Computed values

crystal  system  theory  remark  thermodynamic threshold energy at 0 K [eV]
GeH3⁻ + NH2 channel of dissociative attachment to GeH3(NH2) in the gas phase  -  PBE0-D3(BJ)//ωB97X-D3(BJ)  not checked against measurements  1.86
gas-phase dissociative electron attachment e⁻ + Si(NMe2)3(OH) → Si(NMe2)2(OH) + NMe2⁻  -  PBE0-D3(BJ)//ωB97X-D3(BJ)  not checked against measurements  3.64
the gas-phase dissociative ionization e⁻ + SiOI → SiI + O⁺ + 2 e⁻  -  B2GP-PLYP-D3(BJ)//ωB97X-D3(BJ)  not checked against measurements  19.30
reaction BHBr(g) + e⁻ → BBr⁺(g) + H(g) + 2e⁻  -  ωB97M-V//ωB97X-D3(BJ)  not checked against measurements  12.38
gas-phase EI fragmentation pathway Ni(CO)3(PF3) + e⁻ → [Ni(CO)2(PF3)]⁺ + CO + 2e⁻  -  B2GP-PLYP-D3(BJ)//ωB97X-D3(BJ)  not checked against measurements; the double hybrid and the other functionals disagree  11.28
gas-phase dissociative ionization e⁻ + Zr(OMe)4(OH2) → Zr(OMe)3(OH2)⁺ + OCH3 + 2 e⁻  -  r²SCAN-D4//ωB97X-D3(BJ)  not checked against measurements  9.21
gas-phase dissociative electron attachment e⁻ + GeMe → Ge⁻ + CH3  -  B2GP-PLYP-D3(BJ)//ωB97X-D3(BJ)  not checked against measurements  1.40
gas-phase dissociative electron attachment e⁻ + SiMe2(CF3) → SiMe(CF3)⁻ + CH3  -  CCSD(T)//ωB97X-D3(BJ)  not checked against measurements  1.29
gas-phase ion-pair formation e⁻ + YCl3(OMe2) → YCl2(OMe2)⁺ + Cl⁻ + e⁻  -  ωB97M-V//ωB97X-D3(BJ)  not checked against measurements  7.47
the gas-phase dissociative electron attachment e⁻ + NbOBr → NbO⁻ + Br  -  CCSD(T)//ωB97X-D3(BJ)  not checked against measurements; some of this molecule's thresholds have a large triples correction  2.56
reaction CFCl2(g) + e⁻ → CFCl⁺(g) + Cl(g) + 2e⁻  -  PBE0-D3(BJ)//ωB97X-D3(BJ)  not checked against measurements  12.71
the gas-phase ion-pair formation e⁻ + GeCl2Br → GeClBr⁺ + Cl⁻ + e⁻  -  B2GP-PLYP-D3(BJ)//ωB97X-D3(BJ)  not checked against measurements  8.27
gas-phase dissociative ionization e⁻ + WCp2 → WCp⁺ + Cp + 2 e⁻  -  B2GP-PLYP-D3(BJ)//ωB97X-D3(BJ)  not checked against measurements; a ground state's spin is unsure  12.40
gas-phase ion-pair formation e⁻ + MgEt2 → MgEt⁺ + C2H5⁻ + e⁻  -  ωB97M-V//ωB97X-D3(BJ)  not checked against measurements  9.02
gas-phase ion-pair formation e⁻ + iPr-amd → (CH3)2CHNC(CH3)NC(CH3)2⁺ + H⁻ + e⁻  parent molecule: the neutral radical of the N,N'-diisopropylacetamidinato ligand  r²SCAN-D4//ωB97X-D3(BJ)  not checked against measurements  8.23
gas-phase dissociative electron attachment e⁻ + Ru(MeCp)(NH2) → Ru(NH2) + MeCp⁻  -  ωB97M-V//ωB97X-D3(BJ)  not checked against measurements  2.78
the gas-phase dissociative ionization e⁻ + TaO → Ta + O⁺ + 2 e⁻  -  ωB97M-V//ωB97X-D3(BJ)  not checked against measurements; includes a large, rough spin-orbit shift; an atom's spin-orbit lowering may be too small  21.47
gas-phase ion-pair formation e⁻ + CuCp(py) → Cu(py)⁺ + Cp⁻ + e⁻  py: pyridine  r²SCAN-D4//ωB97X-D3(BJ)  not checked against measurements  7.33
dissociative attachment process e + ReO2F → O + ReOF⁻ in the gas phase  -  ωB97M-V//ωB97X-D3(BJ)  not checked against measurements  4.48
gas-phase dissociative electron attachment e⁻ + InMe2(nBu) → InMe2 + nBu⁻  -  B2GP-PLYP-D3(BJ)//ωB97X-D3(BJ)  not checked against measurements  2.63
the gas-phase dissociative ionization e⁻ + HCS → CH + S⁺ + 2 e⁻  -  PBE0-D3(BJ)//ωB97X-D3(BJ)  not checked against measurements  16.57
the gas-phase dissociative ionization e⁻ + InMe(NH2) → InMe + NH2⁺ + 2 e⁻  -  PBE0-D3(BJ)//ωB97X-D3(BJ)  not checked against measurements  12.72
gas-phase dissociative ionization e⁻ + ZnEt(NH2) → ZnEt + NH2⁺ + 2 e⁻  -  ωB97M-V//ωB97X-D3(BJ)  not checked against measurements  14.70
the gas-phase dissociative ionization e⁻ + RuClBr3 → RuClBr2⁺ + Br + 2 e⁻  -  r²SCAN-D4//ωB97X-D3(BJ)  not checked against measurements; a ground state's spin is unsure  11.13